First-principles data

* BaMg5 (space group F-43m, no. 216): r2SCAN average volume per atom 28.6 Å³ per atom